[LAK on r²SCAN geometries] reduced-density amorphous InGaZnO4 (ρ = 5.24 g cm⁻³), O atom (bonded to 2 In, 1 Ga and 1 Zn at 1.94 to 2.28 Å), defect-free, quenched sample 2 (remark: such values missed their lab check; a learned potential made the glass): quadrupole coupling C_Q of ¹⁷O = 2.42 MHz
[transition-state theory on r²SCAN+rVV10] OH-terminated α-cristobalite SiO2(101) (single silanols, 4.9 OH/nm²), reaction O-H* + RuO4 → O-RuO3(OH)*, 1.63 nm² cell, gas at 10 Pa (remark: this method missed its lab check on sticking probabilities; the product can fall back, so it assumes a further step that takes 1 s): log10 of the net rate per site in s⁻¹, ignoring competing reactions (150 °C) = -19.3, log10 of the net rate per site in s⁻¹, ignoring competing reactions (250 °C) = -18.0, log10 of the net rate per site in s⁻¹, ignoring competing reactions (350 °C) = -17.1, log10 of the net rate per site in s⁻¹, ignoring competing reactions (450 °C) = -16.4
[r2SCAN] interstitial C at the asymmetric 64° grain boundary (8 -9 1 12)/(3 2 -5 -18) in hcp Ru, site ranked 3 of 106 from the most stable by a learned potential, 0.8 solute atoms per nm²: shortest C-Ru distance = 1.99 Å, Bader charge of the C solute = -0.72 e, Voronoi volume of the C solute = 10.9 Å³